DFT results

* HfZrS3Te in P3m1: rVV10 density of states N(E) averaged over approximately EF ± 0.2 eV 0.247 states/eV per atom, G_Hill 21.82 GPa, isotropic Young's modulus in the Voigt–Reuss–Hill (VRH) scheme 54.45 GPa, C11 110.0 GPa, C12 24.11 GPa, C13 11.97 GPa